Simulation summary

When Zr4CO (P2/m) is calculated with PBEsol, the density of states within about 0.4 eV of the Fermi energy is 0.799 states/eV per atom, the isotropic shear modulus μ (Hill approximation) is 50.67 GPa, the E_VRH is 136.3 GPa, the Hill-averaged Poisson ratio is 0.345, the isotropic aggregate VP is 5.643 km s⁻¹ and the aggregate shear-wave velocity VS is 2.748 km s⁻¹.

When AgTeI (C2/m) is calculated with HSE06, the calculated smallest direct gap is 1.249 eV.

When a neutral missing nitrogen atom (V_N) (site 4 of 7) in TiZr4Hf2N7 (Cm) (42-atom cell, μi = μi(pure element)) is calculated with PBEsol, the defect formation energy is 3.0 eV.

We ran HSE06 on Ti7WSi5Ge3 (Pm) and found that its density of states within about 0.4 eV of the Fermi energy is 0.416 states/eV per atom.

We ran LDA on BiTiO4 (Cmcm) and found that its density of states within about 0.4 eV of the Fermi energy is 0.640 states/eV per atom.

We ran HSE06 on a mercury-for-zinc substitution (Hg_Zn) in ZnCaF5 (C2/c) (sublattice concentration 1/4) and found that its density of states within about 0.4 eV of the Fermi energy is 0.238 states/eV per atom.

When a (110)-oriented Ga3FeSc4 surface (P4/mmm) (slab thickness = 9.1 Å) is calculated with PBEsol, the density of states within about 0.2 eV of the Fermi energy is 0.869 states/eV per atom, the degree of spin polarisation around EF is -25.56 % and the maximum local spin moment is 1.155 Bohr magnetons.

We ran r2SCAN on V3RhPt4 (Amm2) and found that its ΔHf is -0.5 eV per atom.